Relaxed structures from a DFT study of Co substituting for Al at the coincidence interface of NiAl(110) with Ta-terminated WC-type TaN(0001)

They can include metastable forms and reference structures, such as a clean host or a free molecule. Learned potentials proposed many of the starting structures, and made any amorphous part.

A periodic cell (Al77CoN60Ni78Ta80, net moment 1.7 μB), relaxed in r2SCAN with the first 66 atoms held:
296
Lattice="-8.5906 8.0993 0 -5.7271 -12.149 0 -0.0582 0.4346 23.472" pbc="T T T"
Ni -6.718 -8.091 0.208
Ni -8.602 -3.862 0.227
Ni -9.191 -7.837 0.317
Ni -6.102 -4.305 0.259
Ni -3.56 -4.176 0.258
Ni -12.082 -3.805 0.308
Ni -11.728 -0.152 0.332
Ni -0.564 -0.095 0.284
Ni -8.913 0.208 0.302
Ni -9.167 4.173 0.252
Ni -5.968 4.305 0.345
Al -4.942 -9.923 0.364
Al -4.818 -6.424 0.356
Al -10.448 -5.653 0.384
Al -2.179 -2.166 0.442
Al -10.343 -2.115 0.378
Al -7.555 -1.764 0.414
Al -1.997 1.885 0.4
Al -10.459 2.085 0.374
Al -7.443 2.376 0.408
Al -7.668 6.096 0.378
Al -4.993 -2.033 0.492
Ni -3.462 -0.178 0.512
Ni -6.156 0.343 0.475
Al -4.598 2.141 0.517
Al -7.687 -6.005 0.758
N -4.347 -6.405 20.047
N -5.057 -9.253 20.054
N -7.192 -7.238 20.104
N -9.377 -5.212 20.108
N -6.496 -4.389 20.088
N -3.619 -3.574 20.053
N -11.529 -3.186 20.069
N -8.662 -2.391 20.101
N -5.774 -1.571 20.094
N -2.891 -0.736 20.09
N -10.801 -0.348 20.075
N -7.946 0.446 20.101
N -5.075 1.257 20.11
N -2.199 2.089 20.079
N -10.095 2.502 20.054
N -7.24 3.281 20.074
N -4.354 4.089 20.077
N -9.35 5.323 20.077
N -6.504 6.116 20.08
N -8.64 8.171 20.066
Ta -6.258 -10.439 21.516
Ta -8.389 -8.433 21.543
Ta -5.473 -7.631 21.539
Ta -10.57 -6.49 21.504
Ta -4.807 -4.744 21.475
Ta -12.706 -4.4 21.525
Ta -6.971 -2.798 21.55
Ta -4.045 -1.955 21.532
Ta -12.017 -1.556 21.528
Ta -1.183 -1.141 21.531
Ta -9.159 -0.771 21.541
Ta -11.3 1.288 21.519
Ta -8.502 2.066 21.524
Ta -5.632 2.887 21.543
Ta -10.563 4.123 21.522
Ta -7.689 4.861 21.549
Ta -7.681 -5.612 21.599
Ta -9.924 -3.611 21.555
Ta -6.274 0.002 21.598
Ta -3.388 0.92 21.597
Ni -11.928 -1.964 2.341
Ni -6.306 -10.099 2.406
Al -4.817 -8.107 2.397
Ni -3.382 -6.09 2.352
Ni -11.885 -5.93 2.378
Al -13.41 -3.981 2.356
Al -4.809 -4.04 2.418
Al -1.966 -4.032 2.377
Al -10.444 -3.914 2.403
Ni -8.965 -1.916 2.432
Al -1.959 -0.002 2.428
Al -10.437 0.065 2.378
Ni -9.018 2.132 2.38
Al -7.603 4.187 2.381
Ni -9.123 6.121 2.384
Al -7.7 -8.058 2.476
Ni -6.167 -6.06 2.544
Al -7.586 -3.956 2.474
Ni -3.458 -1.999 2.515
Ni -6.223 -1.922 2.546
Al -7.603 0.142 2.455
Al -4.803 0.08 2.522
Ni -3.338 2.066 2.526
Ni -6.148 2.151 2.496
Al -4.757 4.164 2.457
Ni -9.132 -5.977 2.586
Al -4.789 -10.04 4.391
Ni -11.942 -3.933 4.373
Ni -3.361 -3.947 4.428
Al -10.488 -1.938 4.416
Ni -11.915 0.066 4.398
Ni -0.497 0.064 4.409
Al -10.496 2.109 4.402
Ni -9.063 4.144 4.383
Al -7.63 6.162 4.407
Al -7.651 -10.046 4.486
Ni -9.101 -8 4.523
Ni -6.226 -8.014 4.461
Al -10.543 -5.972 4.529
Al -7.652 -5.991 4.531
Al -4.75 -6.006 4.473
Ni -9.065 -3.97 4.489
Ni -6.214 -3.997 4.504
Al -1.915 -1.956 4.455
Al -7.64 -1.941 4.527
Al -4.811 -1.941 4.546
Ni -9.05 0.092 4.461
Ni -6.218 0.103 4.546
Ni -3.36 0.061 4.521
Al -7.634 2.127 4.476
Al -4.773 2.11 4.539
Ni -6.191 4.127 4.459
Ni -6.208 -9.99 6.435
Al -4.761 -7.988 6.439
Al -13.381 -3.944 6.39
Ni -11.948 -1.93 6.42
Al -10.506 0.096 6.44
Al -10.478 4.152 6.433
Al -7.641 -7.978 6.519
Ni -11.979 -5.966 6.53
Ni -6.201 -5.97 6.527
Ni -3.331 -5.947 6.45
Al -10.531 -3.964 6.475
Al -4.801 -3.933 6.479
Ni -9.097 -1.943 6.504
Ni -3.319 -1.929 6.511
Al -7.661 0.088 6.546
Al -1.9 0.104 6.467
Ni -9.081 2.125 6.475
Ni -3.327 2.135 6.534
Al -7.608 4.131 6.451
Ni -9.027 6.16 6.461
Ni -9.099 -5.977 6.585
Al -7.659 -3.949 6.558
Ni -6.235 -1.912 6.589
Al -4.763 0.097 6.573
Ni -6.204 2.091 6.566
Al -4.795 4.142 6.56
Ni -12.046 -3.94 8.398
Ni -3.37 -3.899 8.391
Ni -11.922 0.065 8.435
Ni -0.46 0.137 8.378
Ni -8.988 4.133 8.399
Al -4.832 -10.006 8.454
Al -7.574 -9.941 8.549
Ni -6.145 -7.896 8.487
Al -4.737 -5.907 8.504
Al -10.539 -1.978 8.49
Al -1.823 -1.879 8.498
Ni -9.163 0.065 8.526
Al -10.542 2.111 8.477
Ni -9.032 -7.96 8.579
Al -10.59 -6.021 8.583
Al -7.632 -5.892 8.586
Ni -9.178 -3.978 8.579
Ni -6.167 -3.873 8.596
Al -7.706 -1.938 8.595
Al -4.721 -1.854 8.56
Ni -6.228 0.084 8.616
Ni -3.213 0.145 8.567
Al -7.688 2.048 8.555
Al -4.712 2.107 8.592
Ni -6.255 4.058 8.601
Al -7.651 6.19 8.624
Al -10.486 4.192 10.195
Ni -12.06 -2.057 10.354
Al -4.568 -7.851 10.47
Al -10.92 -4.117 10.503
Al -10.581 -0.096 10.545
Al -1.71 0.296 10.547
Ni -6.098 -9.634 10.568
Al -7.482 -7.666 10.563
Ni -5.955 -5.759 10.611
Ni -3.429 -5.702 10.608
Al -7.703 -4.01 10.577
Co -13.627 -3.931 10.594
Al -4.697 -3.577 10.575
Ni -6.379 -1.762 10.647
Al -4.63 -0.069 10.58
Al -7.824 0.226 10.588
Ni -6.012 1.893 10.621
Al -7.68 3.726 10.6
Al -4.719 4.12 10.584
Ni -9.288 -5.867 10.71
Ni -9.185 -2.097 10.662
Ni -2.868 -1.771 10.729
Ni -9.586 2.065 10.745
Ni -3.166 2.246 10.661
Ni -8.935 5.883 10.738
Ni -6.4 5.925 10.75
Ta -6.28 -10.528 12.846
Ta -11.988 -1.532 12.79
Ta -10.551 4.106 12.825
Ta -8.492 -8.468 12.912
Ta -5.645 -7.654 12.889
Ta -10.553 -6.415 12.911
Ta -7.687 -5.67 12.879
Ta -4.843 -4.874 12.913
Ta -12.658 -4.409 12.858
Ta -9.775 -3.588 12.884
Ta -6.975 -2.781 12.9
Ta -4.187 -1.991 12.874
Ta -1.245 -1.188 12.886
Ta -9.117 -0.727 12.903
Ta -6.278 0.061 12.898
Ta -3.42 0.845 12.885
Ta -11.255 1.282 12.871
Ta -8.329 2.086 12.886
Ta -5.566 2.909 12.908
Ta -7.673 4.961 12.96
N -5.079 -9.277 14.311
N -4.357 -6.444 14.345
N -6.505 -4.418 14.348
N -3.65 -3.595 14.318
N -11.489 -3.176 14.318
N -2.932 -0.772 14.334
N -10.793 -0.348 14.329
N -2.219 2.062 14.338
N -10.057 2.477 14.316
N -9.36 5.325 14.346
N -8.637 8.143 14.329
N -7.24 -7.251 14.363
N -9.347 -5.213 14.353
N -8.641 -2.367 14.353
N -5.799 -1.571 14.358
N -7.916 0.46 14.368
N -5.068 1.268 14.355
N -7.207 3.308 14.385
N -4.362 4.113 14.381
N -6.484 6.139 14.373
Ta -11.987 -1.566 15.736
Ta -10.557 4.103 15.741
Ta -6.26 -10.481 15.751
Ta -8.412 -8.457 15.78
Ta -5.548 -7.651 15.759
Ta -10.553 -6.42 15.788
Ta -7.695 -5.618 15.779
Ta -4.831 -4.811 15.764
Ta -12.699 -4.391 15.759
Ta -9.838 -3.585 15.767
Ta -6.978 -2.784 15.779
Ta -4.116 -1.974 15.764
Ta -1.254 -1.16 15.763
Ta -9.124 -0.753 15.774
Ta -6.261 0.054 15.783
Ta -3.4 0.858 15.773
Ta -11.271 1.268 15.753
Ta -8.408 2.083 15.775
Ta -5.545 2.889 15.788
Ta -7.692 4.919 15.79
N -5.065 -9.262 17.195
N -7.217 -7.235 17.22
N -4.352 -6.43 17.198
N -9.358 -5.209 17.224
N -6.505 -4.404 17.218
N -3.632 -3.587 17.198
N -11.508 -3.181 17.202
N -8.647 -2.377 17.221
N -5.783 -1.567 17.222
N -2.92 -0.753 17.213
N -10.796 -0.352 17.201
N -7.93 0.455 17.223
N -5.066 1.264 17.229
N -2.204 2.075 17.213
N -10.081 2.487 17.198
N -7.216 3.289 17.226
N -4.352 4.097 17.227
N -9.367 5.32 17.208
N -6.498 6.133 17.218
N -8.645 8.156 17.2
Ta -6.259 -10.468 18.642
Ta -5.544 -7.633 18.646
Ta -4.83 -4.798 18.636
Ta -12.704 -4.399 18.646
Ta -11.988 -1.562 18.64
Ta -11.274 1.274 18.638
Ta -10.555 4.113 18.637
Ta -8.407 -8.449 18.664
Ta -10.556 -6.429 18.66
Ta -7.693 -5.615 18.681
Ta -9.843 -3.592 18.663
Ta -6.981 -2.78 18.668
Ta -4.11 -1.96 18.656
Ta -1.246 -1.151 18.652
Ta -9.128 -0.76 18.661
Ta -6.261 0.049 18.679
Ta -3.396 0.867 18.673
Ta -8.414 2.074 18.656
Ta -5.548 2.878 18.67
Ta -7.695 4.914 18.659

A periodic cell (Al77CoN60Ni78Ta80, net moment 1.5 μB), relaxed in r2SCAN with the first 66 atoms held:
296
Lattice="-8.5906 8.0993 0 -5.7271 -12.149 0 -0.0582 0.4346 23.472" pbc="T T T"
Ni -6.718 -8.091 0.208
Ni -8.602 -3.862 0.227
Ni -9.191 -7.837 0.317
Ni -6.102 -4.305 0.259
Ni -3.56 -4.176 0.258
Ni -12.082 -3.805 0.308
Ni -11.728 -0.152 0.332
Ni -0.564 -0.095 0.284
Ni -8.913 0.208 0.302
Ni -9.167 4.173 0.252
Ni -5.968 4.305 0.345
Al -4.942 -9.923 0.364
Al -4.818 -6.424 0.356
Al -10.448 -5.653 0.384
Al -2.179 -2.166 0.442
Al -10.343 -2.115 0.378
Al -7.555 -1.764 0.414
Al -1.997 1.885 0.4
Al -10.459 2.085 0.374
Al -7.443 2.376 0.408
Al -7.668 6.096 0.378
Al -4.993 -2.033 0.492
Ni -3.462 -0.178 0.512
Ni -6.156 0.343 0.475
Al -4.598 2.141 0.517
Al -7.687 -6.005 0.758
N -4.347 -6.405 20.047
N -5.057 -9.253 20.054
N -7.192 -7.238 20.104
N -9.377 -5.212 20.108
N -6.496 -4.389 20.088
N -3.619 -3.574 20.053
N -11.529 -3.186 20.069
N -8.662 -2.391 20.101
N -5.774 -1.571 20.094
N -2.891 -0.736 20.09
N -10.801 -0.348 20.075
N -7.946 0.446 20.101
N -5.075 1.257 20.11
N -2.199 2.089 20.079
N -10.095 2.502 20.054
N -7.24 3.281 20.074
N -4.354 4.089 20.077
N -9.35 5.323 20.077
N -6.504 6.116 20.08
N -8.64 8.171 20.066
Ta -6.258 -10.439 21.516
Ta -8.389 -8.433 21.543
Ta -5.473 -7.631 21.539
Ta -10.57 -6.49 21.504
Ta -4.807 -4.744 21.475
Ta -12.706 -4.4 21.525
Ta -6.971 -2.798 21.55
Ta -4.045 -1.955 21.532
Ta -12.017 -1.556 21.528
Ta -1.183 -1.141 21.531
Ta -9.159 -0.771 21.541
Ta -11.3 1.288 21.519
Ta -8.502 2.066 21.524
Ta -5.632 2.887 21.543
Ta -10.563 4.123 21.522
Ta -7.689 4.861 21.549
Ta -7.681 -5.612 21.599
Ta -9.924 -3.611 21.555
Ta -6.274 0.002 21.598
Ta -3.388 0.92 21.597
Ni -3.377 -6.098 2.347
Ni -11.922 -1.972 2.344
Ni -6.294 -10.111 2.416
Al -4.81 -8.116 2.398
Ni -11.875 -5.938 2.38
Al -13.4 -3.989 2.36
Al -4.803 -4.046 2.415
Al -1.961 -4.037 2.376
Al -10.434 -3.921 2.401
Ni -8.957 -1.923 2.432
Al -1.95 -0.007 2.434
Al -10.429 0.057 2.372
Ni -9.01 2.127 2.377
Al -7.596 4.182 2.382
Ni -9.118 6.116 2.382
Al -7.686 -8.068 2.482
Ni -6.16 -6.068 2.54
Al -7.577 -3.962 2.469
Ni -3.453 -2.006 2.515
Ni -6.218 -1.923 2.546
Al -7.597 0.137 2.453
Al -4.797 0.076 2.525
Ni -6.141 2.148 2.498
Ni -3.327 2.056 2.533
Al -4.744 4.154 2.461
Ni -9.119 -5.988 2.587
Ni -11.92 -3.957 4.381
Ni -3.356 -3.964 4.429
Al -13.353 -1.961 4.406
Al -10.472 -1.955 4.415
Ni -11.898 0.049 4.384
Ni -0.475 0.049 4.423
Al -10.487 2.097 4.394
Ni -9.057 4.129 4.382
Al -7.618 6.146 4.406
Al -7.626 -10.063 4.503
Ni -9.077 -8.022 4.536
Ni -6.2 -8.034 4.473
Al -10.519 -5.995 4.524
Al -7.632 -6.014 4.531
Al -4.737 -6.025 4.468
Ni -9.046 -3.986 4.483
Ni -6.206 -4.01 4.492
Al -7.634 -1.956 4.53
Al -4.805 -1.953 4.544
Al -1.909 -1.967 4.452
Ni -3.352 0.05 4.526
Ni -9.041 0.08 4.452
Ni -6.214 0.09 4.548
Al -7.629 2.114 4.476
Al -4.76 2.095 4.544
Ni -6.181 4.111 4.46
Al -4.709 -8.019 6.445
Ni -3.315 -5.955 6.441
Al -13.34 -3.971 6.414
Ni -11.888 -1.969 6.441
Al -10.491 0.077 6.428
Al -10.475 4.139 6.429
Ni -9.024 6.149 6.448
Ni -6.149 -10.025 6.467
Al -7.599 -8.019 6.536
Ni -11.942 -5.994 6.506
Ni -6.173 -6.01 6.527
Al -10.492 -3.996 6.481
Al -4.794 -3.952 6.469
Ni -9.094 -1.971 6.519
Ni -3.318 -1.94 6.508
Al -7.659 0.066 6.543
Al -1.883 0.089 6.469
Ni -9.079 2.103 6.476
Ni -3.31 2.115 6.549
Al -7.603 4.108 6.45
Ni -9.065 -6.023 6.58
Al -7.64 -3.983 6.551
Ni -6.233 -1.933 6.587
Al -4.762 0.08 6.574
Ni -6.204 2.066 6.562
Al -4.781 4.105 6.562
Ni -11.961 -4.026 8.435
Ni -3.377 -3.906 8.385
Ni -11.855 0.09 8.428
Ni -0.437 0.121 8.403
Ni -9.007 4.1 8.399
Ni -6.041 -7.97 8.501
Al -4.716 -5.946 8.507
Al -13.269 -1.935 8.487
Al -1.826 -1.896 8.489
Ni -9.16 0.057 8.498
Al -10.541 2.095 8.493
Al -7.637 6.099 8.53
Al -7.526 -9.972 8.554
Ni -9.009 -8.023 8.587
Al -10.544 -6.099 8.562
Al -7.582 -5.969 8.58
Ni -9.132 -4.033 8.568
Ni -6.155 -3.914 8.569
Al -10.503 -1.971 8.598
Al -7.699 -1.963 8.597
Al -4.727 -1.866 8.563
Ni -6.245 0.067 8.619
Ni -3.21 0.129 8.55
Al -7.692 2.029 8.551
Al -4.713 2.076 8.596
Ni -6.253 4.015 8.608
Al -10.51 4.18 10.196
Al -13.529 -4.023 10.419
Ni -5.966 -9.753 10.531
Al -4.38 -7.961 10.529
Al -7.38 -7.83 10.543
Al -10.715 -4.347 10.526
Al -1.794 0.279 10.55
Ni -5.986 -5.846 10.591
Ni -3.476 -5.694 10.61
Al -7.639 -4.032 10.571
Al -4.729 -3.593 10.57
Ni -11.866 -2.338 10.565
Ni -6.384 -1.749 10.648
Al -4.641 -0.067 10.576
Al -7.908 0.206 10.583
Ni -6.051 1.879 10.615
Al -7.712 3.716 10.597
Al -4.73 4.109 10.579
Ni -9.038 -6.037 10.675
Ni -9.13 -2.175 10.693
Ni -2.901 -1.802 10.712
Co -10.558 -0.132 10.725
Ni -9.619 2.071 10.744
Ni -3.174 2.233 10.654
Ni -8.972 5.91 10.701
Ni -6.472 5.9 10.709
Ta -6.305 -10.52 12.843
Ta -12.015 -1.499 12.845
Ta -11.271 1.281 12.831
Ta -10.567 4.108 12.826
Ta -8.512 -8.453 12.901
Ta -5.642 -7.647 12.892
Ta -10.558 -6.406 12.892
Ta -7.688 -5.663 12.886
Ta -4.859 -4.87 12.915
Ta -12.648 -4.393 12.882
Ta -9.788 -3.55 12.892
Ta -6.992 -2.774 12.904
Ta -4.201 -1.988 12.872
Ta -1.256 -1.183 12.885
Ta -9.141 -0.732 12.895
Ta -6.297 0.062 12.891
Ta -3.434 0.853 12.889
Ta -8.349 2.079 12.871
Ta -5.586 2.911 12.902
Ta -7.677 4.97 12.952
N -5.096 -9.27 14.328
N -4.366 -6.439 14.344
N -3.66 -3.592 14.317
N -11.495 -3.162 14.33
N -2.943 -0.769 14.331
N -10.804 -0.341 14.329
N -2.237 2.071 14.338
N -10.068 2.477 14.309
N -9.368 5.328 14.341
N -8.65 8.149 14.331
N -7.248 -7.247 14.363
N -9.354 -5.204 14.35
N -6.514 -4.411 14.353
N -8.651 -2.364 14.362
N -5.808 -1.566 14.358
N -7.928 0.463 14.367
N -5.081 1.273 14.35
N -7.219 3.312 14.375
N -4.375 4.122 14.37
N -6.486 6.143 14.364
Ta -11.279 1.273 15.747
Ta -10.564 4.105 15.738
Ta -6.271 -10.477 15.752
Ta -8.422 -8.453 15.777
Ta -5.557 -7.645 15.762
Ta -10.56 -6.414 15.781
Ta -7.703 -5.614 15.78
Ta -4.837 -4.807 15.765
Ta -12.707 -4.387 15.761
Ta -9.845 -3.582 15.772
Ta -6.985 -2.78 15.782
Ta -4.123 -1.971 15.763
Ta -11.997 -1.56 15.75
Ta -1.26 -1.157 15.762
Ta -9.131 -0.748 15.774
Ta -6.27 0.057 15.78
Ta -3.409 0.862 15.772
Ta -8.416 2.086 15.767
Ta -5.554 2.894 15.783
Ta -7.7 4.922 15.785
N -5.074 -9.259 17.199
N -7.223 -7.233 17.22
N -4.357 -6.426 17.197
N -9.364 -5.207 17.224
N -6.51 -4.402 17.22
N -3.637 -3.585 17.198
N -11.514 -3.181 17.207
N -8.652 -2.373 17.222
N -5.788 -1.564 17.222
N -2.925 -0.751 17.213
N -10.801 -0.347 17.203
N -7.935 0.459 17.221
N -5.072 1.266 17.226
N -2.211 2.078 17.212
N -10.085 2.489 17.195
N -7.221 3.292 17.222
N -4.359 4.1 17.223
N -9.372 5.322 17.205
N -6.503 6.135 17.216
N -8.65 8.158 17.201
Ta -6.262 -10.467 18.643
Ta -5.547 -7.631 18.647
Ta -4.832 -4.797 18.636
Ta -12.707 -4.398 18.647
Ta -11.991 -1.56 18.643
Ta -11.276 1.276 18.637
Ta -10.557 4.114 18.635
Ta -8.411 -8.448 18.663
Ta -10.56 -6.428 18.658
Ta -7.696 -5.614 18.682
Ta -9.845 -3.591 18.665
Ta -6.984 -2.778 18.668
Ta -4.112 -1.959 18.655
Ta -1.249 -1.151 18.652
Ta -9.13 -0.758 18.662
Ta -6.264 0.051 18.678
Ta -3.399 0.868 18.672
Ta -8.416 2.076 18.654
Ta -5.551 2.88 18.668
Ta -7.698 4.915 18.657

A periodic cell (Al77CoN60Ni78Ta80, net moment 1.8 μB), relaxed in r2SCAN with the first 66 atoms held:
296
Lattice="-8.5906 8.0993 0 -5.7271 -12.149 0 -0.0582 0.4346 23.472" pbc="T T T"
Ni -6.718 -8.091 0.208
Ni -8.602 -3.862 0.227
Ni -9.191 -7.837 0.317
Ni -6.102 -4.305 0.259
Ni -3.56 -4.176 0.258
Ni -12.082 -3.805 0.308
Ni -11.728 -0.152 0.332
Ni -0.564 -0.095 0.284
Ni -8.913 0.208 0.302
Ni -9.167 4.173 0.252
Ni -5.968 4.305 0.345
Al -4.942 -9.923 0.364
Al -4.818 -6.424 0.356
Al -10.448 -5.653 0.384
Al -2.179 -2.166 0.442
Al -10.343 -2.115 0.378
Al -7.555 -1.764 0.414
Al -1.997 1.885 0.4
Al -10.459 2.085 0.374
Al -7.443 2.376 0.408
Al -7.668 6.096 0.378
Al -4.993 -2.033 0.492
Ni -3.462 -0.178 0.512
Ni -6.156 0.343 0.475
Al -4.598 2.141 0.517
Al -7.687 -6.005 0.758
N -4.347 -6.405 20.047
N -5.057 -9.253 20.054
N -7.192 -7.238 20.104
N -9.377 -5.212 20.108
N -6.496 -4.389 20.088
N -3.619 -3.574 20.053
N -11.529 -3.186 20.069
N -8.662 -2.391 20.101
N -5.774 -1.571 20.094
N -2.891 -0.736 20.09
N -10.801 -0.348 20.075
N -7.946 0.446 20.101
N -5.075 1.257 20.11
N -2.199 2.089 20.079
N -10.095 2.502 20.054
N -7.24 3.281 20.074
N -4.354 4.089 20.077
N -9.35 5.323 20.077
N -6.504 6.116 20.08
N -8.64 8.171 20.066
Ta -6.258 -10.439 21.516
Ta -8.389 -8.433 21.543
Ta -5.473 -7.631 21.539
Ta -10.57 -6.49 21.504
Ta -4.807 -4.744 21.475
Ta -12.706 -4.4 21.525
Ta -6.971 -2.798 21.55
Ta -4.045 -1.955 21.532
Ta -12.017 -1.556 21.528
Ta -1.183 -1.141 21.531
Ta -9.159 -0.771 21.541
Ta -11.3 1.288 21.519
Ta -8.502 2.066 21.524
Ta -5.632 2.887 21.543
Ta -10.563 4.123 21.522
Ta -7.689 4.861 21.549
Ta -7.681 -5.612 21.599
Ta -9.924 -3.611 21.555
Ta -6.274 0.002 21.598
Ta -3.388 0.92 21.597
Ni -3.379 -6.116 2.349
Ni -11.927 -1.984 2.337
Ni -6.302 -10.13 2.411
Al -4.819 -8.131 2.391
Ni -11.885 -5.956 2.382
Al -4.816 -4.071 2.413
Al -1.969 -4.053 2.375
Al -13.406 -4.007 2.361
Al -10.449 -3.938 2.402
Ni -8.967 -1.946 2.431
Al -10.432 0.039 2.371
Al -1.957 -0.029 2.436
Ni -9.017 2.108 2.38
Al -7.607 4.166 2.384
Ni -9.122 6.099 2.385
Al -7.711 -8.095 2.468
Ni -6.175 -6.092 2.537
Al -7.597 -3.99 2.477
Ni -6.237 -1.958 2.542
Ni -3.466 -2.028 2.513
Al -4.818 0.047 2.522
Al -7.61 0.113 2.455
Ni -3.348 2.02 2.532
Ni -6.162 2.127 2.499
Al -4.764 4.128 2.463
Ni -9.141 -6.014 2.582
Ni -6.226 -8.079 4.443
Ni -11.932 -3.992 4.386
Ni -3.373 -4.004 4.427
Al -13.367 -2.001 4.39
Al -10.485 -1.995 4.413
Ni -11.904 0.011 4.372
Ni -0.484 0.01 4.43
Al -10.506 2.06 4.402
Ni -9.073 4.091 4.379
Al -7.634 6.108 4.415
Al -7.648 -10.11 4.489
Ni -9.106 -8.069 4.525
Al -7.656 -6.062 4.526
Al -4.754 -6.067 4.461
Al -10.545 -6.042 4.529
Ni -6.231 -4.06 4.496
Ni -9.074 -4.038 4.486
Al -7.658 -2.002 4.53
Al -4.83 -2 4.538
Al -1.926 -2.006 4.451
Ni -9.063 0.041 4.466
Ni -6.247 0.04 4.549
Ni -3.38 0.007 4.517
Al -4.795 2.049 4.537
Al -7.653 2.072 4.484
Ni -6.211 4.068 4.473
Ni -6.168 -10.098 6.438
Al -4.743 -8.084 6.401
Al -13.355 -4.04 6.427
Ni -11.914 -2.032 6.421
Al -10.52 0.016 6.445
Al -10.51 4.078 6.429
Al -7.631 -8.084 6.503
Ni -11.972 -6.078 6.525
Ni -6.191 -6.072 6.521
Ni -3.359 -6.02 6.453
Al -10.525 -4.068 6.493
Al -7.671 -4.044 6.549
Al -4.826 -4.017 6.464
Ni -9.122 -2.03 6.517
Ni -3.351 -2.001 6.497
Al -1.912 0.024 6.458
Ni -9.114 2.044 6.485
Ni -3.355 2.049 6.518
Al -7.645 4.045 6.468
Ni -9.055 6.095 6.461
Ni -9.09 -6.089 6.576
Ni -6.263 -2 6.583
Al -7.693 0.005 6.559
Al -4.799 0.017 6.562
Ni -6.237 2.006 6.571
Al -4.807 4.044 6.566
Ni -6.098 -8.095 8.417
Ni -3.438 -4 8.375
Ni -11.949 -0.008 8.388
Ni -0.476 0.061 8.407
Ni -9.077 4.009 8.417
Al -7.609 -10.068 8.481
Ni -11.997 -4.153 8.485
Al -13.27 -2.027 8.469
Al -1.869 -1.988 8.488
Ni -3.266 0.033 8.518
Al -10.596 2 8.494
Al -7.692 6.001 8.54
Ni -9.003 -8.08 8.58
Al -10.554 -6.173 8.57
Al -4.774 -6.073 8.573
Al -7.587 -6.043 8.57
Ni -9.148 -4.105 8.576
Ni -6.187 -3.985 8.557
Al -10.56 -2.109 8.554
Al -7.717 -2.018 8.595
Al -4.764 -1.935 8.564
Ni -9.216 -0.045 8.57
Ni -6.256 0.026 8.618
Al -7.732 1.964 8.553
Al -4.728 2.026 8.589
Ni -6.285 3.948 8.626
Al -2.035 -4.072 10.206
Ni -6.083 -10.033 10.318
Al -7.273 -7.967 10.531
Al -13.611 -4.19 10.452
Al -1.87 0.193 10.531
Co -4.601 -8.173 10.606
Ni -6.095 -5.84 10.632
Al -10.69 -4.461 10.562
Al -7.702 -4.02 10.57
Al -4.794 -3.657 10.566
Ni -11.943 -2.478 10.616
Ni -6.397 -1.769 10.648
Al -10.755 -0.194 10.558
Al -4.651 -0.101 10.577
Al -7.86 0.193 10.596
Ni -6.033 1.873 10.621
Ni -3.188 2.205 10.649
Al -7.765 3.652 10.605
Al -4.727 4.105 10.578
Ni -8.897 -6.14 10.655
Ni -3.593 -5.867 10.712
Ni -9.182 -2.118 10.67
Ni -2.953 -1.905 10.683
Ni -9.072 5.756 10.689
Ni -6.54 5.854 10.711
Ni -9.673 1.95 10.782
Ta -6.272 -10.487 12.774
Ta -10.539 4.111 12.833
Ta -8.504 -8.431 12.89
Ta -5.57 -7.612 12.863
Ta -10.545 -6.399 12.884
Ta -7.676 -5.649 12.89
Ta -4.833 -4.853 12.937
Ta -12.633 -4.377 12.893
Ta -9.793 -3.533 12.894
Ta -6.986 -2.773 12.904
Ta -4.186 -1.984 12.865
Ta -11.987 -1.478 12.859
Ta -1.229 -1.179 12.872
Ta -9.124 -0.713 12.905
Ta -6.277 0.067 12.898
Ta -3.42 0.866 12.885
Ta -11.231 1.286 12.897
Ta -8.329 2.082 12.896
Ta -5.571 2.914 12.903
Ta -7.666 4.97 12.941
N -5.073 -9.252 14.314
N -9.347 -5.192 14.345
N -3.642 -3.583 14.325
N -11.485 -3.152 14.335
N -2.928 -0.76 14.321
N -2.219 2.083 14.316
N -10.047 2.489 14.335
N -9.353 5.335 14.337
N -8.634 8.166 14.311
N -7.23 -7.234 14.355
N -4.344 -6.433 14.357
N -6.501 -4.402 14.358
N -8.639 -2.35 14.364
N -5.796 -1.561 14.357
N -10.783 -0.333 14.363
N -7.913 0.469 14.375
N -5.067 1.28 14.351
N -7.204 3.318 14.38
N -4.362 4.13 14.365
N -6.476 6.149 14.36
Ta -6.26 -10.467 15.732
Ta -10.551 4.115 15.746
Ta -8.408 -8.445 15.768
Ta -5.548 -7.639 15.759
Ta -10.551 -6.408 15.778
Ta -7.694 -5.608 15.779
Ta -4.826 -4.799 15.773
Ta -12.699 -4.38 15.759
Ta -9.834 -3.575 15.774
Ta -6.974 -2.774 15.783
Ta -4.111 -1.963 15.761
Ta -11.986 -1.553 15.757
Ta -1.249 -1.147 15.753
Ta -9.118 -0.742 15.783
Ta -6.255 0.063 15.784
Ta -3.394 0.869 15.766
Ta -11.266 1.281 15.769
Ta -8.401 2.094 15.779
Ta -5.541 2.9 15.783
Ta -7.688 4.93 15.784
N -5.069 -9.256 17.195
N -7.216 -7.229 17.217
N -4.351 -6.422 17.203
N -9.357 -5.203 17.223
N -6.503 -4.397 17.221
N -3.628 -3.578 17.201
N -11.507 -3.177 17.209
N -8.644 -2.37 17.225
N -5.779 -1.56 17.222
N -2.915 -0.745 17.209
N -10.792 -0.344 17.212
N -7.925 0.463 17.226
N -5.062 1.271 17.226
N -2.201 2.083 17.205
N -10.075 2.497 17.204
N -7.212 3.298 17.224
N -4.35 4.105 17.22
N -9.363 5.33 17.204
N -6.496 6.14 17.215
N -8.644 8.166 17.194
Ta -6.259 -10.464 18.638
Ta -5.544 -7.629 18.646
Ta -4.828 -4.794 18.638
Ta -12.703 -4.396 18.646
Ta -11.989 -1.559 18.645
Ta -1.245 -1.147 18.649
Ta -11.272 1.279 18.644
Ta -10.553 4.119 18.638
Ta -8.407 -8.446 18.659
Ta -10.555 -6.425 18.657
Ta -7.692 -5.612 18.681
Ta -9.842 -3.59 18.665
Ta -6.979 -2.776 18.669
Ta -4.107 -1.955 18.655
Ta -9.126 -0.756 18.665
Ta -6.258 0.053 18.679
Ta -3.394 0.871 18.67
Ta -8.411 2.079 18.658
Ta -5.545 2.883 18.668
Ta -7.693 4.919 18.657
